an N dangling bond (backed by two Al and one Ga) with added H near the interface of Si3N4 on the polar faces of Al0.25Ga0.75N, 1.0 Å into the Al0.25Ga0.75N from interface 2, the N face, (000-1), of Al0.25Ga0.75N against Si3N4 by r2SCAN (remark: one site in one model; a lower structure may be missing; not checked against measurements) → H binding energy, EF at the valence band top of Al0.25Ga0.75N, reference interstitial H 5.8 Å into Al0.25Ga0.75N, positive when bound 1.30 eV, hydrogen binding energy (> 0 if bound) relative to the interstitial 5.8 Å within Al0.25Ga0.75N, EF at mid-gap of Al0.25Ga0.75N 2.26 eV, E_bind(H) w.r.t. H_i 5.8 Å into Al0.25Ga0.75N, positive if bound, EF at CBM(Al0.25Ga0.75N) 1.75 eV